Compound & Space group & System & Functional & m$_{e}$* [m0] \\
\hline
monoclinic ZrO2 & P21/c & - & GGA-PBE & 1.41 \\
BaPbSn2O6 & P4/mmm & +1.6% biaxial strain in the (001) plane & GGA-PBE & 0.19 \\